Simulation summary

We ran r²SCAN ΔSCF on r²SCAN+rVV10 geometries on an O atom (in a molecule with no bond to the surface; bonded to Ru; one of 4 alike) of intact adsorbed RuO4 on amorphous Al2O3 with 7.2 OH per nm² (coverage 0.90 per nm²) (remark: its lab check passed, but had no case like this; one small patch, and a learned potential made the glass; the surface is metastable, as it has a lower form; less sure, as electrons probably drifted into a level that the hole pulls down; a charge-transfer final state, so the main line may lie higher) and found that its O 1s binding energy (referenced to the vacuum level of the adsorbate-free surface, calibrated to one measured line) is 536.80 eV, its O 1s relative binding energy (substrate line set to zero) is 0.77 eV and its final-state component of the O 1s CLS (referenced to the substrate line) is -1.82 eV. When a surface O atom (bonded to 2 H and Hf; donating an H bond to O; 0.1 Å above the adsorbate-free surface's top heavy atom) beside reacted hexafluoroacetylacetone (enol) (split into C5HF6O2 (on Hf) and H (on O)) on hydroxylated (-111) surface of monoclinic HfO2 with 2.3 terminal and 2.3 bridging OH groups per nm² (coverage 0.76 per nm²) is calculated with PBEsol ΔSCF on r²SCAN+rVV10 geometries (remark: its lab check passed, but had no case like this; other products may be lower), the O 1s binding energy (referenced to the vacuum level of the adsorbate-free surface, calibrated to one measured line) is 538.61 eV and the O 1s relative binding energy (substrate line set to zero) is 3.26 eV. When a surface O atom (bonded to H and Si, and to Hf of the adsorbate; donating an H bond to O; 0.1 Å below the adsorbate-free surface's top heavy atom) beside intact adsorbed HfBr4 on α-cristobalite SiO2(101) with 4.9 single silanols per nm² (coverage 0.61 per nm²) is calculated with HSE06 ΔSCF on r²SCAN+rVV10 geometries (remark: its lab check passed, but had no case like this), the O 1s binding energy (referenced to the vacuum level of the adsorbate-free surface, calibrated to one measured line) is 539.36 eV and the O 1s relative binding energy (substrate line set to zero) is 1.41 eV. When a surface O atom (bonded to H and 2 Zn; accepting an H bond from O; 0.1 Å above the adsorbate-free surface's top heavy atom) beside the adsorbed product of the step O-H* + Zr(NMe2)4 → O-Zr(NMe2)3* + HNMe2 on hydroxylated wurtzite ZnO(0001) (5.6 bridging OH/nm²) (coverage 0.92 per nm²) is calculated with PBEsol ΔSCF on r²SCAN+rVV10 geometries (remark: its lab check passed, but had no case like this; the slab has an unscreened polarization field; the slab's own field lowers the top's lines by roughly 0.2 eV against the substrate's; the product may have lower forms), the O 1s binding energy (referenced to the vacuum level of the adsorbate-free surface, calibrated to one measured line) is 534.74 eV and the O 1s relative binding energy (substrate line set to zero) is 1.21 eV. We ran PBEsol ΔSCF on r²SCAN+rVV10 geometries on an O atom (bonded to H and O, and to Al of the surface) of intact adsorbed H2O2 on clean (10-10)-oriented AlN surface (coverage 1.08 per nm²) (remark: its lab check passed, but had no case like this; at best metastable, as a reacted form is lower; less sure, as electrons probably drifted into a level that the hole pulls down) and found that its O 1s binding energy (referenced to the vacuum level of the adsorbate-free surface, calibrated to one measured line) is 539.74 eV.